rev-vdW-DF2 run on Ru2TiAl3 (space group Pmmm), on the lattice of Ru2CoAl3 finished: D(E) averaged from about 0.4 eV below to about 0.4 eV above E_F = 0.598 states/eV per atom
SCAN run on NbHfPb2O6 (space group Fm-3m) finished: D(E) averaged from about 0.2 eV below to about 0.2 eV above E_F = 0.447 states/eV per atom
PET-OMat-S (machine-learned potential) run on NbSiC2 (space group P-4m2) (remark: without LO-TO splitting) finished: ω_max(Γ) = 700 cm^-1
SevenNet-l3i5 (machine-learned potential) run on Au4InAg (space group R3) finished: atomic volume = 18.7 Å3/atom